Simulation summary

A (100)-oriented surface of V5Sb4 (space group I4/m, #87) (Sb termination above V) was studied in r²SCAN, where its work function φ equals 4.57 eV.

Within r²SCAN, a (100)-oriented surface of Pd5SnAs (space group P4/mmm, #123) (a half layer of Pd2Sn termination above Pd3As) is found to have a work function φ of 4.34 eV.

Within r²SCAN, a (010)-oriented surface of Ba4Zn3Al (space group Pmm2, #25) (Ba2ZnAl termination above Ba2Zn2) is found to have a work function φ of 2.84 eV.

A (110)-oriented surface of Pu2C3-type La2C3 (C termination above La) was studied in r²SCAN, where its work function φ equals 2.73 eV.